Calculations on orthorhombic Mg₂HgCdSe₄ in Pmm2 (shear strain of +1.5% between the [010] and [100] directions) with GGA-PBE (remark: without LO-TO splitting) yield a highest Γ-point phonon frequency of 269 cm⁻¹.
Calculations on hexagonal AlScY₂O₆ in P-6m2 (+0.5% (0001) biaxial strain) with MACE-MPA-0 (machine-learned potential) (remark: without LO-TO splitting) yield a highest Γ-point phonon frequency of 820 cm⁻¹.